Calculated properties

Crystal; Symmetry; Case; Method; Average nearest-neighbor distance [angstrom]; Film thickness t from the outermost nuclear positions [angstrom]; Shortest interatomic contact [angstrom]
GaInO3; R-3; (0001) facet, 9.4-Å-thick slab; DFT (PBEsol); 1.984; 7.193; 1.908